germanium adatom on ruthenium (101̄0); transition-state theory on PBEsol (remark: the same calculation in r2SCAN+rVV10 missed its lab check on barriers); rate per path of hopping in the easiest direction (25 °C) 83000 s⁻¹; rate per path of hopping in the easiest direction (100 °C) 3.9e+06 s⁻¹; rate per path of hopping in the easiest direction (250 °C) 3.1e+08 s⁻¹; rate per path of hopping in the easiest direction (400 °C) 3.5e+09 s⁻¹
Ti/graphene (single adatom) at 3% biaxial tension; transition-state theory on rev-vdW-DF2 with r2SCAN+rVV10's prefactor (remark: the same calculation in r2SCAN+rVV10 missed its lab check on barriers; a closer site of lower spin may have been missed); rate per path of hopping in the easiest direction (25 °C) 1900 s⁻¹; rate per path of hopping in the easiest direction (100 °C) 210000 s⁻¹; rate per path of hopping in the easiest direction (250 °C) 4.8e+07 s⁻¹; rate per path of hopping in the easiest direction (400 °C) 9.7e+08 s⁻¹
a single Ti adatom on Ag(111) under 3% of biaxial compression; transition-state theory on PBEsol with r2SCAN+rVV10's prefactor (remark: not checked against measurements; only a scale, as the barrier is under 3 kT); rate per path of hopping in the easiest direction (25 °C) 1e+12 s⁻¹; rate per path of hopping in the easiest direction (100 °C) 1.1e+12 s⁻¹; rate per path of hopping in the easiest direction (250 °C) 1.2e+12 s⁻¹; rate per path of hopping in the easiest direction (400 °C) 1.3e+12 s⁻¹
Sn adatom on bare RuAl(110); transition-state theory on r2SCAN+rVV10 with rev-vdW-DF2's prefactor (remark: this method missed its lab check on barriers; the program warned about an electronic state; the slab's magnetism may be an artefact); rate per path of hopping in the easiest direction (25 °C) 0.23 s⁻¹; rate per path of hopping in the easiest direction (100 °C) 110 s⁻¹; rate per path of hopping in the easiest direction (250 °C) 110000 s⁻¹; rate per path of hopping in the easiest direction (400 °C) 5.5e+06 s⁻¹
a single Co adatom on monolayer 1T-ZrS2; transition-state theory on PBEsol with r2SCAN+rVV10's prefactor (remark: the same calculation in r2SCAN+rVV10 missed its lab check on barriers); rate per path of hopping in the easiest direction (25 °C) 2.3e-09 s⁻¹; rate per path of hopping in the easiest direction (100 °C) 4.6e-05 s⁻¹; rate per path of hopping in the easiest direction (250 °C) 3.6 s⁻¹; rate per path of hopping in the easiest direction (400 °C) 1800 s⁻¹
single Pd atom adsorbed on the bare (1̄11) surface of monoclinic ZrO₂; transition-state theory on PBEsol with r2SCAN+rVV10's prefactor (remark: the same calculation in r2SCAN+rVV10 missed its lab check on barriers); rate per path of hopping in the easiest direction (25 °C) 300 s⁻¹; rate per path of hopping in the easiest direction (100 °C) 32000 s⁻¹; rate per path of hopping in the easiest direction (250 °C) 6.5e+06 s⁻¹; rate per path of hopping in the easiest direction (400 °C) 1.2e+08 s⁻¹
lone Al atom adsorbed on Au(111) with both in-plane lattice constants expanded by 1.5%; transition-state theory on RPBE with r2SCAN+rVV10's prefactor (remark: not checked against measurements; the adatom is metastable, as it's lower once it enters or rearranges the surface; only a scale, as the barrier is under 3 kT); rate per path of hopping in the easiest direction (100 °C) 3.2e+11 s⁻¹; rate per path of hopping in the easiest direction (250 °C) 7.1e+11 s⁻¹; rate per path of hopping in the easiest direction (400 °C) 1.1e+12 s⁻¹
tin adatom on palladium (111); transition-state theory on RPBE with PBEsol's prefactor (remark: the same calculation in r2SCAN+rVV10 missed its lab check on barriers; the slab's magnetism may be an artefact; only a scale, as the barrier is under 3 kT); rate per path of hopping in the easiest direction (250 °C) 1.2e+11 s⁻¹; rate per path of hopping in the easiest direction (400 °C) 2.2e+11 s⁻¹
a single Au adatom on hydroxylated α-Al2O3(0001), with 15.3 bridging OH per nm²; transition-state theory on HSE06//r2SCAN+rVV10 with r2SCAN+rVV10's prefactor (remark: the same calculation in r2SCAN+rVV10 missed its lab check on barriers); rate per path of hopping in the easiest direction (25 °C) 5.1e+06 s⁻¹; rate per path of hopping in the easiest direction (100 °C) 6.7e+07 s⁻¹; rate per path of hopping in the easiest direction (250 °C) 1.3e+09 s⁻¹; rate per path of hopping in the easiest direction (400 °C) 6.5e+09 s⁻¹
a single Ti adatom on Pt(100); transition-state theory on r2SCAN+rVV10 (remark: this method missed its lab check on barriers; the adatom is metastable, as it's lower once it enters or rearranges the surface); rate per path of hopping in the easiest direction (25 °C) 1.6e-12 s⁻¹; rate per path of hopping in the easiest direction (100 °C) 1.3e-07 s⁻¹; rate per path of hopping in the easiest direction (250 °C) 0.050 s⁻¹; rate per path of hopping in the easiest direction (400 °C) 62 s⁻¹